Computed values

[transition-state theory on r²SCAN+rVV10] bare Mo(110), reaction [C4H7O]* + MoF6 → F* + [C4H7O]MoF5* at a full inhibitor layer of butanal (bound by butanal → C4H7O* + ½ H2; 5.9 per nm²), 1.54 nm² cell, gas at 10 Pa (remark: not checked against measurements; each molecule is taken to wait as the bound ion; from a constrained structure, not a true saddle; other bonds change too; the adsorbed precursor is ionized, so this holds only at about one per cell; the product can fall back, so it assumes a further step that takes 1 s; the top may be a constrained point on the way into the layer; with estimated vibrations): log₁₀ of the net reaction rate per surface site (s⁻¹) at 250 °C, side reactions ignored = -5.9, log₁₀ of the net reaction rate per surface site (s⁻¹) at 400 °C, side reactions ignored = -4.9, log₁₀ of the net reaction rate per surface site (s⁻¹) at 550 °C, side reactions ignored = -5.8
[transition-state theory on optB88-vdW//r²SCAN+rVV10] TiN(111), with a full layer of O in the places of the next N, and H on one O in three, carrying the product of O-H* + Ru(dmbd)(CO)3 → O-Ru(CO)3(dmbd·H)*, reaction Ru(CO)3(dmbd·H)* + H2 → Ru(CO)2(dmbd·H)(H2)* + CO, 0.93 nm² cell, gas at 10 Pa (remark: not checked against measurements; a structure isn't fully relaxed; includes a rearrangement of the surface): log₁₀ of the net reaction rate per surface site (s⁻¹) at 150 °C, side reactions ignored = -3.4, log₁₀ of the net reaction rate per surface site (s⁻¹) at 250 °C, side reactions ignored = -1.9, log₁₀ of the net reaction rate per surface site (s⁻¹) at 350 °C, side reactions ignored = -0.9, log₁₀ of the net reaction rate per surface site (s⁻¹) at 450 °C, side reactions ignored = -0.3
[r²SCAN+rVV10] OH-terminated amorphous HfO2 (6.7 OH nm⁻²), reaction O-H* + HfCpCl3 → O-Hf(C5H5)Cl2* + HCl (HfCpCl3 = trichloro(cyclopentadienyl)hafnium) at a full inhibitor layer of acetic acid (bound by AcOH + OH* → C2H3O2* + H2O; 6.7 per nm²), less one molecule per cell,, A = 1.19 nm² per cell (remark: not checked against measurements; a surface atom is drawn up, over an unknown barrier; from a constrained structure, not a true saddle; one patch of a glass that a learned potential made): transition-state level, with the zero of energy at the separated reactants = 1.12 eV, transition-state energy relative to the adsorbed state = 2.25 eV, TS energy on the inhibited surface relative to that on the uninhibited surface, each at its best site = 2.32 eV
[transition-state theory on optB88-vdW//r²SCAN+rVV10] pristine W(110), reaction [C4H9S]* + Si2Cl6 → Cl* + [C4H9S]Si(SiCl3)Cl2 at a full inhibitor layer of butanethiol (bound by BuSH → C4H9S* + ½ H2; 6.1 per nm²), less one molecule per cell,, in-plane cell area 1.48 nm², pressure of the gas 10 Pa (remark: not checked against measurements; from a constrained structure, not a true saddle; the reference layer relaxed to a lower form; the top may be a constrained point on the way into the layer; with estimated vibrations): log₁₀ of the net reaction rate per surface site (s⁻¹) at 250 °C, side reactions ignored = -13.4, log₁₀ of the net reaction rate per surface site (s⁻¹) at 400 °C, side reactions ignored = -10.6, log₁₀ of the net reaction rate per surface site (s⁻¹) at 550 °C, side reactions ignored = -8.8
[r²SCAN+rVV10] β-Si3N4(0001) with 6.0 Si-H and 6.0 NH per nm², reaction Si-H* + MoF6 → Si-F* + MoHF5, 1.50 nm² cell (remark: this method missed its lab check on barriers): transition-state level, with the zero of energy at the separated reactants = 0.30 eV
[transition-state theory on r²SCAN+rVV10] hydroxyl-covered hexagonal La2O3(0001) (OH coverage 10.0 nm⁻²), reaction [C6H6N]* + MoO2Cl2 → Cl* + [C6H6N]MoO2Cl at a full inhibitor layer of aniline (bound by aniline + OH* → C6H6N* + H2O; 3.3 per nm²), less one molecule per cell,, in-plane cell area 1.20 nm², pressure of the gas 10 Pa (remark: not checked against measurements; from a constrained structure, not a true saddle; the products lie above the transition state; the slab has a lower form; the surface has many forms, and lower ones may exist; with estimated vibrations): activation energy for reaction out of the adsorbed state from the Arrhenius equation at 400 °C = 0.34 eV, log10 of the forward prefactor in s⁻¹ at 400 °C, with the adsorbed state as the initial state = 13.2, log10 of the forward rate constant from the adsorbed state (s⁻¹) at 400 °C = 10.7, log10 of the reaction probability per surface collision at 400 °C = 0.0
[rev-vdW-DF2//r²SCAN+rVV10] low-cristobalite SiO2(101) carrying 4.9 single (non-geminal) silanols per nm², reaction O-H* + Ru(PhEt)(Et-chd) → O-Ru(Et-chd)(PhEt·H)* (Ru(PhEt)(Et-chd) = (1-ethyl-1,4-cyclohexadiene)(ethylbenzene)ruthenium), A = 1.63 nm² per cell (remark: not checked against measurements): reaction energy with the products still adsorbed and the surface annealed, referenced to the separated reactants = -0.17 eV
[transition-state theory on optB88-vdW//r²SCAN+rVV10] bare Cu(111), reaction SiH2(NEt2)2 → SiH(NEt2)2* + H* (SiH2(NEt2)2 = bis(diethylamino)silane) at a full inhibitor layer of butanethiol (bound by BuSH → C4H9S* + ½ H2; 6.1 per nm²), 1.48 nm² cell, gas at 10 Pa (remark: not checked against measurements; a surface atom is drawn up, over an unknown barrier; from a constrained structure, not a true saddle; its electronic state is in doubt; the final products' energy is unknown; with estimated vibrations): log₁₀ of the net reaction rate per surface site (s⁻¹) at 150 °C, side reactions ignored = -35.4, log₁₀ of the net reaction rate per surface site (s⁻¹) at 250 °C, side reactions ignored = -29.1, log₁₀ of the net reaction rate per surface site (s⁻¹) at 350 °C, side reactions ignored = -24.9
[optB88-vdW//r²SCAN+rVV10] Ru(0001) at full monolayer H* coverage on fcc sites, MoF6 adsorbed, A = 1.01 nm² per cell (remark: not checked against measurements; a structure isn't fully relaxed): adsorption energy for molecular (undissociated) adsorption, negative if favorable = -0.62 eV
[transition-state theory on HSE06-D3(BJ)//r²SCAN+rVV10] OH-terminated amorphous Al2O3 (7.2 OH nm⁻²), bis(acetylacetonato)dioxomolybdenum adsorbed on a full inhibitor layer of acetic acid (bound by AcOH + OH* → C2H3O2* + H2O; 5.4 per nm²), less one molecule per cell,, in-plane cell area 1.11 nm², pressure of the gas 10 Pa (remark: not checked against measurements; one patch of a glass that a learned potential made; the reference layer relaxed to a lower form; the slab has a lower form; with estimated vibrations): lg θeq for molecular adsorption at 250 °C, with no reactions considered = -3.9